First-principles data

Calculations on C24H18Cl2N4O2 in P-1, triclinic with r²SCAN+rVV10 shifted to the HSE06 gap yield a static index of refraction (electronic only) of 2.11, an ε∞ of 4.44, a refractive index at 589 nm of 2.66, a zero-frequency electronic birefringence Δn(0) of 0.973, a Δn(589 nm) of 2.081 and a direct absorption onset at α = 1 μm⁻¹ of 1.97 eV.